At the rMS-RPBEl level, sodium replacing titanium (NaTi) in B2 RuTi (3.7% Na substitution) shows a density of states within about 0.4 eV of the Fermi level of 0.259 states/eV per atom.
According to HSE06, carbon replacing nitrogen (CN) in Ca₄NSn₂ [I4₁/amd] (site fraction 1/4) has a density of states within about 0.4 eV of the Fermi level of 0.368 states/eV per atom.